Simulation summary

ZrVO3 [R3c] was studied in r2SCAN+U, where its bulk modulus K equals 174 GPa.